When Ta on the Y site (Ta_{Y}) in YNiGe (Pnma) (1-in-8 replacement) is calculated with SCAN+rVV10 (remark: doubtful: it includes the strain energy of another functional's geometry), the substitution energy E_sub is 1.9 eV.